CO2 adsorbed on bare GaAs(110), coverage 0.74 per nm², intact by rev-vdW-DF2//r2SCAN+rVV10 (remark: the same calculation in r2SCAN+rVV10 missed its lab check) => adsorption energy (negative if bound) -0.22 eV
gaseous Ag(dmae), name: (2-dimethylaminoethoxo)silver by binary-encounter-Bethe (BEB) theory on G0W0 levels//ωB97X-D3(BJ) (remark: not checked against measurements) => peak total electron-impact ionisation cross-section 23.0 Å², electron kinetic energy at the ionisation cross-section peak (E<sub>peak</sub>) 78 eV
the reaction Cu(hfac)(vtms)* → Cu(vtms)* + hfac* on Al-terminated θ-CuAl2(001) precovered with 13.7 H per nm², 1.83 nm² cell, hfac: hexafluoroacetylacetonate, vtms: vinyltrimethylsilane, SiC5H12 by harmonic transition-state theory on r2SCAN+rVV10//rev-vdW-DF2 (remark: the same calculation in rev-vdW-DF2 missed its lab check on clean surfaces' barriers; the surface itself rearranges; the layer rearranges into a higher form than its reference, and a lower one may exist; may include a further rebuilding of the surface; may be too fast, as any rise to the separated fragments isn't counted) => decadic logarithm of the reactive sticking coefficient at 300 °C in the absence of blocking by the layer 0.0
C1 Hf1 in Fm-3m, Ti<sub>Hf</sub> center, chemical-potential range limited by precipitation of the pure elements or by vacancies forming spontaneously, without other compounds as competing phases by PBEsol on r2SCAN geometries (remark: not checked against measurements) => dissolution energy of Ti from bulk Ti (Hf-rich) -0.23 eV, dissolution energy of Ti from bulk Ti (C-rich) -1.45 eV
polar orthorhombic (Pca21) HfO<sub>2</sub> with N on 3.12% of the anion sites and F on 3.12% of the anion sites, unstressed, Hf<sub>32</sub>O<sub>60</sub>N<sub>2</sub>F<sub>2</sub> simulation cell, uniform polarization switching through a tetragonal intermediate structure by r²SCAN (remark: the same calculation in r2SCAN+rVV10 missed its lab check; the tetragonal structure is distorted; real films switch at far lower fields) => homogeneous-switching coercive field from the path's steepest slope, forward 18.9 MV/cm, intrinsic switching field from the maximum slope of the energy path, backward 19.0 MV/cm
S-covered Ru(10-10) at a coverage of 2.2 S atoms/nm², starting from the clean surface, surface unit cell of 0.92 nm² by r2SCAN+rVV10 (remark: from a provisional projection; r2SCAN+rVV10's magnetism here may be an artefact) => pre-modification mean ICOHP of the Ru-Ru back bonds that survive, at surface Ru that becomes bonded to 1 added S -1.60 eV, mean ICOHP of the intact Ru–Ru back bonds after modification, for surface Ru bonded to 1 added S -1.48 eV
alpha-Al<sub>2</sub>O<sub>3</sub> in R-3c, Ni<sub>Al</sub> center, charge -2, spin 1/2, about C1 symmetry, nucleus: O with 3 Al at 1.78 to 1.86 Å and 1 Ni at 1.98 Å, 1.98 Å from the atom with the most spin by HSE => p contribution to the site's PAW-sphere spin magnetisation 0.006 electrons
alpha-quartz GeO<sub>2</sub> in P3<sub>1</sub>21, N<sub>O</sub>-N<sub>O</sub>, spin-1/2 center with charge -1 and roughly C1 symmetry by r2SCAN on HSE06 geometries (remark: this charge is never the stable one) => total spin-up minus spin-down population of the Ge atoms 0.01 electrons, total spin-up minus spin-down population of the N atoms 0.94 electrons, total spin-up minus spin-down population of the O atoms 0.05 electrons
the gas-phase ligand exchange Mo(N(CH3)2)4 + Si2H6 → MoH(N(CH3)2)3 + CH3N(CH3)SiH2SiH3 by PBE0-D3(BJ)//ωB97X-D3(BJ) (remark: not checked against measurements; the saddle lies below the separated products) => activation enthalpy at 298 K relative to the separated reactants on the singlet surface 18.2 kJ/mol
amorphous Ga-Zn oxide (Ga:Zn = 2:1), Ga atom (bonded to 4 O at 1.83 to 1.88 Å), defect-free, quenched sample 7 by r2SCAN with semicore states (remark: such values missed their lab check; a learned potential made the glass) => ⁷¹Ga C_Q 13.0 MHz
hydroxylated monoclinic HfO2(-111), with 2.3 terminal OH and 2.3 bridging OH per nm², C atom (bonded to 3 H and C; one of 6 alike) of intact adsorbed Mo(NtBu)2(NMe2)2, coverage 0.57 per nm² by r2SCAN ΔSCF on r2SCAN+rVV10 geometries (remark: its lab check passed, but had no case like this) => C 1s BE (vs. E<sub>vac</sub> of the adsorbate-free surface, one-point calibration to experiment) 289.79 eV
decomposition of adsorbed Al(CH<sub>3</sub>)F<sub>2</sub> to adsorbed AlF<sub>2</sub> and adsorbed CH<sub>3</sub> on the Pt(111) surface by harmonic transition-state theory on optB88-vdW//rev-vdW-DF2 (remark: the same calculation in rev-vdW-DF2 missed its lab check on barriers) => log10 of the backward rate constant in site⁻¹ s⁻¹ at 300 °C and unit coverages 8.3, log10 γ at 300 °C, γ = reaction probability per gas-surface collision 0.0
non-crystalline Ga-Zn oxide of metal composition Ga:Zn = 5:1, Ga atom (bonded to 4 O; 2.58 Å from the defect) at an O vacancy holding one H (charge +1; as H on metal; the missing O was bonded to 3 Ga; nearest metals Ga at 1.7 Å, Ga at 1.8 Å, Ga at 2.6 Å, Ga at 3.3 Å and Ga at 3.4 Å) by r²SCAN (remark: not checked against measurements; a learned potential made the glass; includes a lasting rearrangement of the glass; without the cell's charged background, about 0.2 eV higher per unit of positive charge; with the core hole its sign may differ) => initial-state Ga 1s core-level shift (CLS) from the mean Ga binding energy in the defect-free film 0.17 eV, initial-state gallium 1s core-electron binding energy minus that of the same atom without the defect -0.08 eV
polar Pca2₁ phase of HfO<sub>2</sub> with 3.12 cat.% Be and compensating vacancies on 1.56% of O sites, Hf<sub>31</sub>BeO<sub>63</sub> SQS (one configuration), (001) film strained biaxially by 0%, collective polarization reversal with role reversal of polar and spacer layers by r2SCAN+rVV10 => mean anion displacement between the two polarization states, relative to the cations 0.500 Å, effective anion charge averaged over the switching path -1.99 e
a free-standing (100) film of 6 cation layers cut from non-polar orthorhombic (Pbcn) ZrO2, indexed on a 5.0 × 5.6 × 5.2 Å cell, with 1 × (O replaced by 2 F) on each face per 29 Å² cell by one-shot HSE06 on r2SCAN+rVV10 orbitals and geometries (remark: this method missed its lab check; the Pbcn crystal isn't quite a minimum; the k-mesh can miss a band edge) => mean bulk-based ionization potential (IP) of the top and bottom surfaces 9.79 eV
Ge on Ti's site in amorphous TiB2, mean over sites by PBEsol on r2SCAN geometries (remark: not checked against measurements; a learned potential made the glass; some hops end in hardly any well; other atoms move most in some hops; some hops differ from the host atom's; sites were chosen for an easy hop of the host's atom) => activation energy offset from titanium self-diffusion by vacancy hopping (migration energy difference minus vacancy binding energy) -1.01 eV
gaseous MnEt(CO)3, name: tricarbonyl(ethyl)manganese by ωB97M-V//ωB97X-D3(BJ) (remark: not checked against measurements) => electron affinity E(optimized neutral) − E(optimized anion) 1.33 eV
amorphous In-Ga-Zn oxide (In:Ga:Zn = 1:3:6), O atom (of those within 4 Å) whose 1s level changes most at interstitial H (charge -1) by HSE06 ΔSCF on r2SCAN geometries (remark: not checked against measurements; a learned potential made the glass; without the cell's charged background, about 0.2 eV higher per unit of positive charge; some sites include a lasting rearrangement of the glass; most sites probably have a lower form) => O 1s ⟨ΔE<sub>b</sub>⟩ over 32 sites (zero at the mean O binding energy of the film without defects) -0.27 eV, lowest of 32 site-resolved oxygen 1s binding-energy shifts, with the oxygen mean in the defect-free film taken as zero -0.99 eV, O 1s chemical shift with respect to the average O 1s binding energy in the defect-free film, highest of 32 sites 0.80 eV, mean core-level binding-energy shift ΔE<sub>B</sub> of O 1s (5 sites bonded to 2 Ga and 1 Zn, zero at the O average of the defect-free film) -0.08 eV, mean core-level binding-energy shift ΔE<sub>B</sub> of O 1s (9 sites bonded to 1 Ga and 2 Zn, zero at the O average of the defect-free film) -0.49 eV, mean core-level binding-energy shift ΔE<sub>B</sub> of O 1s (7 sites bonded to 1 Ga and 3 Zn, zero at the O average of the defect-free film) 0.01 eV
reaction SiH3N(CH3)2* → N(CH3)2* + SiH3* on Si-terminated PtSi(011) (axes b < a < c) precovered with 3.8 CH2CHCH2 per nm², 1.58 nm² surface supercell by RPBE//rev-vdW-DF2 (remark: the reactant is unbound in this method, so this means little) => reaction barrier measured from the adsorbed reactant 1.31 eV
Cu2 O1 in Pn-3m, N<sub>O</sub> center, total magnetic moment 1 μB for q = 0 and 0 μB for q = -1 by HISS (remark: this method missed its lab check) => (0/1-) CTL above the VBM 0.89 eV, (0/1-) CTL below the CBM 1.97 eV
aqueous oxidation of the Si-Si bond of Si(OH)3-Si(OH)3 (a cluster model of silicon) by peracetic acid, microsolvated by 3 additional H2O, c(etchant) = 1 mol/L, oxidation in multiple steps by PBE0-D3(BJ)/SMD//B3LYP-D4 (remark: this method missed its lab check; the change with temperature is unreliable) => log10 of the Eyring rate constant per bond (s⁻¹) at 80 °C and 1 M etchant -1.2
Si/Ti-terminated (210) face of TiSi with one hydrogen atom substituted at a top-layer silicon site, axes b < c < a, H sits at the side of the vacancy, whose formation is included by rev-vdW-DF2 => H height above the topmost atoms of the clean surface 0.34 Å, off-site displacement of H 1.35 Å, H–Ti NN distance 1.90 Å, net Bader charge of H -0.59 e, largest atomic displacement in the host lattice 0.14 Å
the gas-phase dissociative ionization e⁻ + GaCl2(hmds) → GaCl(hmds) + Cl⁺ + 2 e⁻, hmds: bis(trimethylsilyl)amido by r2SCAN-D4//ωB97X-D3(BJ) (remark: not checked against measurements) => reaction threshold energy from thermochemistry at 0 K 17.29 eV
the transition state of the gas-phase ligand exchange Hf(N(CH3)2)3Cp + Al(CH3)3 → Hf(N(CH3)2)2(CH3)Cp + Al(N(CH3)2)(CH3)2, singlet path by ωB97X-D3(BJ) => forming Al–N bond length 1.80 Å, MBO(Al···N) for the bond being formed 1.03